DFT results

r²SCAN run on underdense amorphous InGaZnO4 of density 5.24 g/cm³, Zn atom (bonded to 4 O; 3.69 Å from the defect) at an O vacancy (charge 0; the missing O was bonded to 1 Ga and 2 Zn; nearest metals Ga at 1.4 Å, Zn at 1.6 Å, Zn at 2.4 Å, Zn at 3.2 Å and In at 3.5 Å) (remark: not checked against measurements; a learned potential made the glass; with the core hole its sign may differ) finished: Zn 1s binding energy shift without final-state effects, relative to the Zn average in the defect-free film = 0.35 eV, initial-state chemical shift of the Zn 1s XPS binding energy from the same atom's defect-free value = -0.17 eV